{"formula": "β-Si3N4(0001) with 6.0 NH2 and 6.0 NH per nm²", "case": "C atom (in C7H9Ru; bonded to 2 H and 2 C) of the adsorbed product of the step N-H* + Ru(EtCp)2 → N-Ru(EtCp)* + EtCpH, coverage 0.67 per nm²", "xc": "PBEsol ΔSCF on r²SCAN+rVV10 geometries", "remark": "not checked against measurements; the product may have lower forms", "core-level C 1s binding-energy shift (relative to C bonded to 2 H and 2 C in gaseous Ru(EtCp)2) [eV]": -1.12}
{"formula": "SiO2 on 4H-SiC(1-100)", "case": "C atom (bonded to 3 Si at 1.79 Å; 0.0 Å from the defect's centre; 1.2 Å into the 4H-SiC from the interface) at a C dangling bond (backed by three Si) (charge -1; 1.2 Å into the 4H-SiC from the interface) in a stack", "xc": "PBEsol ΔSCF on HSE06 geometries", "remark": "atoms' shifts narrowly missed their lab check; one small model of the interface", "ΔEB(C 1s) relative to the same atom in the defect-free system [eV]": -2.18, "initial-state C 1s binding energy shift relative to the same atom in the defect-free structure [eV]": -1.75, "final-state (screening) contribution to the C 1s binding energy shift relative to the same atom in the defect-free structure [eV]": -0.43}
{"formula": "bare non-crystalline InGaZnO4", "case": "C atom (in C2H5; bonded to 3 H and C) of reacted InEt3 (split into C4H10In (on O) and C2H5 (on In)), coverage 0.86 per nm²", "xc": "r²SCAN ΔSCF on r²SCAN+rVV10 geometries", "remark": "not checked against measurements; one small patch, and a learned potential made the glass; other products may be lower", "core-level C 1s binding-energy shift (relative to C bonded to 3 H and C in gaseous InEt3) [eV]": 0.58, "initial-state part of the C 1s shift (relative to C bonded to 3 H and C in gaseous InEt3) [eV]": 1.83, "final-state (screening) part of the C 1s shift (relative to C bonded to 3 H and C in gaseous InEt3) [eV]": -1.25}
{"formula": "pristine iridium (111) substrate", "case": "C atom (bonded to H, 2 C and Ru; one of 6 alike) of intact adsorbed RuCp2, coverage 0.98 per nm²", "xc": "RPBE ΔSCF on r²SCAN+rVV10 geometries", "remark": "not checked against measurements; partly dissociated, with a bond stretched by over 18%; at best metastable, as a reacted form is lower", "ΔBE(C 1s) vs. C bonded to H, 2 C and Ru in RuCp2(g) after adding Φ of the adsorbate-free surface [eV]": -0.33}
{"formula": "dried amorphous SiO2 surface with strained, exposed Si and a free OH density of 1.4 nm⁻²", "case": "C atom (bonded to 2 O and C) of intact adsorbed acetic acid, coverage 0.69 per nm²", "xc": "HSE06 ΔSCF on r²SCAN+rVV10 geometries", "remark": "not checked against measurements; one small patch, and a learned potential made the glass; the surface is metastable, as it has a lower form; at best metastable, as a reacted form is lower; less sure, as electrons probably drifted into a level that the hole pulls down", "C 1s core-level shift (CLS) from the line of C with bonds to 2 O and to C in gas-phase AcOH [eV]": 1.19}
{"formula": "Ru(0001)-p(2×2)-O (θ = 1/4, hcp sites)", "case": "C atom (bonded to 3 H and C) of intact adsorbed EtSH, coverage 0.99 per nm²", "xc": "RPBE ΔSCF on r²SCAN+rVV10 geometries", "remark": "not checked against measurements", "core-level C 1s binding-energy shift (relative to C bonded to 3 H and C in gaseous EtSH, after adding the adsorbate-free surface's work function) [eV]": -1.04}
{"formula": "bare α-Al2O3(0001)", "case": "C atom (bonded to 3 H and Al, and to Al of the surface; one of 2 alike) of intact adsorbed AlMe2(OiPr), coverage 0.73 per nm²", "xc": "r²SCAN ΔSCF on r²SCAN+rVV10 geometries", "remark": "not checked against measurements; at best metastable, as a reacted form is lower", "C 1s core-electron binding energy shift (ΔCEBE) relative to C attached to 3 H and Al in an isolated (CH3)2AlOCH(CH3)2 molecule [eV]": -0.03, "initial-state part of the C 1s shift (relative to C bonded to 3 H and Al in gaseous AlMe2(OiPr)) [eV]": 1.00, "final-state (screening) part of the C 1s shift (relative to C bonded to 3 H and Al in gaseous AlMe2(OiPr)) [eV]": -1.03}
{"formula": "bare RuAl(110)", "case": "C atom (in C8H12Pt; bonded to 3 H and Pt) of reacted Pt(MeCp)Me3 (split into C8H12Pt (on Al and Ru), CH3 (on Al and Ru) and H (on Ru)), coverage 1.00 per nm²", "xc": "PBEsol ΔSCF on r²SCAN+rVV10 geometries", "remark": "not checked against measurements; other products may be lower", "C 1s binding energy plus the adsorbate-free surface's work function, minus the 1s binding energy of C bonded to 3 H and Pt in gas-phase Pt(MeCp)Me3 [eV]": -1.14}